First-principles data

Q: What does r2SCAN meta-GGA give for Zr2SbO3 in P4/nmm?
A: The volume is 13.9 Å³ per atom.

Task: estimate the r2SCAN+rVV10 result for Cs2Hf4Ti3C14Te6Se6 in P3.
Answer: volume 22.9 Å³ per atom

Q: What does r2SCAN meta-GGA give for Co3InN in Pm-3m?
A: The volume is 11.1 Å³ per atom.

Q: What does r2SCAN meta-GGA give for Ca2Sm3Pt3 in P63/mcm?
A: The shear modulus is 24 GPa and the Young's modulus is 65 GPa.

Q: What does r2SCAN meta-GGA give for HfPt4 in I4/m?
A: The net magnetic moment is 0.00 μB per atom.

Task: estimate the the study of a defect (r2SCAN+rVV10, against HSE06's band edges) result for H at an interstitial site (H_i) in Ag2SiSe3 in Cmc21.
Answer: defect's formation energy in mid-gap, under the growth that favours it 1.40 eV and formation energy of interstitial H⁺ at the valence-band top 0.70 eV

Q: What does r2SCAN meta-GGA give for Tl2Sc6N3S2 in P-3m1?
A: The formation energy is -1.66 eV per atom.

Q: What does HSE06 hybrid DFT give for garnet Li3La3Te2O12?
A: The volume is 12.9 Å³ per atom.

Task: estimate the r2SCAN meta-GGA result for Ti3AlB3Sb in P-6m2.
Answer: formation energy -0.75 eV per atom

Task: estimate the r2SCAN+U result for PbVO4 in C2/c (element: O, face: (1 0 2)).
Answer: energy of a vacancy of O in a face 1.95 eV

Task: estimate the r2SCAN+rVV10 result for α-NaFeO2-type SrHfN2 in R-3m.
Answer: volume 14.2 Å³ per atom

Task: estimate the a learned potential, on a structure that the potential relaxed and DFT didn't result for Cu4Cd2Zn5Pb in P4/mbm.
Answer: volume by a learned potential, on a structure that it relaxed and DFT didn't 15.76 Å³ per atom, formation energy by a learned potential, on a structure that it relaxed and DFT didn't -0.019 eV per atom and energy above rivals by a learned potential, on a structure that it relaxed and DFT didn't 77 meV per atom

Task: estimate the DFT (PBEsol) result for ordered TaNiIn0.75Ga0.25 in P-43m.
Answer: formation energy -0.13 eV per atom

Task: estimate the r2SCAN meta-GGA result for KLa4Zn2GeAsO5 in P21/m.
Answer: density 5.76 g/cm³, energy above competing phases 24 meV/atom and cohesive energy 5.32 eV/atom

Task: estimate the r2SCAN+rVV10 result for the (101) surface plane of Ir4Si3As2Te3 in C2.
Answer: surface energy 1.49 J/m²

Q: What does rev-vdW-DF2 give for RhBi3 in Pnma?
A: The formation energy is -0.12 eV per atom.

Task: estimate the r2SCANh result for AgV2O6 in P-1.
Answer: net magnetic moment 0.00 μB per atom

Q: What does r2SCAN meta-GGA give for ordered RbMg0.5Cd0.5F3 in P4/mmm?
A: The density is 4.60 g/cm³, the energy above competing phases is 15 meV/atom and the cohesive energy is 4.08 eV/atom.

Q: What does r2SCAN meta-GGA give for the (010) surface plane of YPd4AgHg in Cmmm?
A: The work function is 4.11 eV.

Task: estimate the r2SCAN+rVV10 result for Ta10As3Se2 in Cmme.
Answer: density 13.44 g/cm³, cohesive energy 7.01 eV/atom and states at Fermi level 0.34 per eV per atom

Q: What does r2SCAN meta-GGA give for ZrTiBCAs in P-3m1?
A: The computed band gap is 0.00 eV.

Task: estimate the r2SCAN meta-GGA result for the (170) surface of Mg2VB5 in Cmcm.
Answer: surface energy 2.03 J/m²

Q: What does an estimate of Ce³⁺'s light (r2SCAN+U ΔSCF and a learned potential's force constants) give for CaGeN2 in Pca21?
A: The estimated Stokes shift of Ce³⁺ is 0.30 eV and the estimated width of each of Ce³⁺'s two emission bands at 300 K is 226 meV.

Task: estimate the r2SCAN meta-GGA result for the (0001) surface plane of CaZrTeO6 in P312.
Answer: surface energy 0.76 J/m²